## amorphous In-Ga-Zn oxide (In:Ga:Zn = 1:3:2), Ga atom (bonded to 4 O at 1.84 to 1.90 Å), defect-free, quenched sample 1
LAK on r2SCAN geometries results
remark: such values missed their lab check; a learned potential made the glass
C_Q (e²qQ/h) of ⁷¹Ga: 11.7 MHz

## non-crystalline Ga2O3, Ga atom (bonded to 5 O; 3.54 Å from the defect) at interstitial H (charge +1; as a hydroxyl; nearest metals Ga at 2.2 Å, Ga at 2.3 Å, Ga at 2.6 Å, Ga at 2.9 Å and Ga at 2.9 Å)
LAK on r2SCAN geometries results
remark: such values missed their lab check; a learned potential made the glass; includes a lasting rearrangement of the glass
C_Q (e²qQ/h) of ⁷¹Ga: 10.6 MHz

## amorphous Ga-Zn oxide (Ga:Zn = 1:1), Ga atom (bonded to 4 O at 1.80 to 1.90 Å), defect-free, quenched sample 2
r²SCAN results
remark: such values missed their lab check; a learned potential made the glass
C_Q (e²qQ/h) of ⁷¹Ga: 14.5 MHz
electric-field-gradient (EFG) asymmetry η: 0.65

## amorphous mixed oxide of indium, gallium and zinc in the atomic proportions 2:2:1, Ga atom (bonded to 4 O; 3.79 Å from the defect) at interstitial H (charge +1; as a hydroxyl; nearest metals Zn at 2.4 Å, Zn at 2.4 Å, In at 2.7 Å, In at 3.4 Å and Ga at 3.5 Å)
HSE06 on r2SCAN geometries results
remark: such values missed their lab check; a learned potential made the glass
C_Q (e²qQ/h) of ⁷¹Ga: -20.5 MHz